First-principles data

| Crystal | Space group | Case | Functional | Remark | Result |
|---|---|---|---|---|---|
| AlAs | - | silicon replacing aluminum neighboring an aluminum vacancy, net charge -2 e | r2SCAN meta-GGA | such values missed their lab check, which had only other elements; one k-point can split like atoms by about 0.3 eV | Al 2p core-electron binding energy shift ΔCEBE referenced to defect-free bulk (initial-state model, mean of 2 atoms at a distance of 3.3 Å from the defect centre) -0.62 eV; Al 2p core-electron binding energy shift ΔCEBE referenced to defect-free bulk (initial-state model, mean of 2 atoms at a distance of 3.4 Å from the defect centre) -0.70 eV; Al 2p core-electron binding energy shift ΔCEBE referenced to defect-free bulk (initial-state model, mean of 2 atoms at a distance of 4.4 Å from the defect centre) -0.81 eV; Al 2p core-electron binding energy shift ΔCEBE referenced to defect-free bulk (initial-state model, mean of 4 atoms at a distance of 5.2 Å from the defect centre) -0.82 eV; initial-state Al 2p core-level binding energy shift relative to the pristine crystal for an atom 5.9 Å from the defect center -0.80 eV |
| cubic Ni<sub>3</sub>Si | Pm-3m | cadmium replacing silicon | r2SCAN meta-GGA | not checked against measurements | Cd impurity formation energy, referenced to bulk Cd and bulk Si 2.75 eV |